Calculated properties

Within HSE06-D3(BJ)//r2SCAN+rVV10 with a ωB97M-V cluster correction, the etch step (*O)SiF3 + HF(g) + NH3(g) → *OH + NH3(g) + SiF4(g) (HF breaking the last Si-O back bond, with NH3 as the proton's relay; once the site has reacted with 1 HF) on α-quartz SiO2(0001) with 9.7 F per nm² (1.44 nm² cell) (remark: not checked against measurements) is found to have a total adsorption energy of the two co-adsorbed reactants (negative for exothermic adsorption) of -0.77 eV, a ΔE (separated reactants → separated products) of -0.08 eV, a ΔE (separated reactants → adsorbed products) of -1.14 eV and an energy change on desorption of both gaseous product molecules of 1.07 eV.